Calculated properties

Calculations on LiBC3 (Cm) with DFT (r2SCAN) yield a ΔH<sub>f</sub> of -0.2 eV per atom.

With r2SCAN+U, we obtain for Cd<sub>2</sub>CrO<sub>4</sub> (Fd-3m, no. 227) a ΔH<sub>f</sub> of -1.6 eV per atom.